Pt3Si2 (Cmcm); r²SCAN; magnetic moment 0.0 μ_B/atom
La₂SnTe (I4₁/amd); HSE06; formation enthalpy -1.4 eV per atom
Y2Ag3 (I4/mmm), (105) surface; r²SCAN; surface energy 1.1 J m-2
Ag₂CdGeSeTe₃ (Cm); HSE06; calculated smallest valence-to-conduction band separation at the same k-point 0.61 eV; calculated E_gap with SO coupling 0.44 eV
LaSc(BO3)2 (R-3); HSE06; calculated smallest valence-to-conduction band separation at the same k-point 6.66 eV; calculated E_gap with SO coupling 6.65 eV; D_calc 4.24 g/cm^3; ΔE vs. competing phases 12 meV per atom
A15 PtV₃ (Pm-3n), (211) face; r²SCAN; surface energy 2.8 J m-2
GdTe₃ (Cmcm); r²SCAN; TDDFT absorption depth at 30.4 nm 31.0 nm; TDDFT absorption depth at 58.4 nm 49.8 nm; reflectivity at 30.4 nm (TDDFT) 0.24 %; reflectivity at 58.4 nm (TDDFT) 2.08 %
Co₇Fe₃ (P4/mmm); r²SCAN+rVV10; second-highest principal plasma energy divided by the highest 1; solar absorption efficiency of a flat surface 34 %; visible light transmission (VLT) at 10 nm film thickness 28 %; plasmonic FOM (−Re ε/Im ε) at 633 nm 0.10; 633 nm reflectivity 51 %; reflectivity difference ΔR between polarisations at λ = 633 nm 0 points
YAgSb (F-43m), (110) surface; r²SCAN+rVV10; E_vac − E_F 3.9 eV
CdAs2 (P63/mmc); optB86b-vdW; D_calc 6.49 g/cm^3; ΔE vs. competing phases 137 meV per atom; total density of states (TDOS) at E_F 0.40 per eV per atom [experimental value: CdAs2 (tetragonal, I4122): density = 5.88 g/cm³]
Ba₂O₉V₃ (P2₁); r²SCAN; formation enthalpy -3.0 eV per atom
Pt₃SiSr₃ (Pmmn); r²SCAN, for the best-conducting or the mean polarisation (remark: above a zero of ε1 at 1.28 eV that is too damped to count); energy of the lowest-lying plasmon mode for the most conducting or the mean polarization 8.39 eV